Simulation summary

- CuGa2AsTe2 [I-4m2]: HSE06 complexity factor of the electrons in HSE06 0.9, electron mass in HSE06, in the lightest direction 0.08 mₑ, electron mass in HSE06, in the heaviest direction 0.09 mₑ, least vertical distance from the electrons' band to the next, near its edge, in HSE06 0.61 eV, assured complexity factor of the electrons in HSE06 0.9, assured density-of-states mass of the electrons in HSE06 0.08 mₑ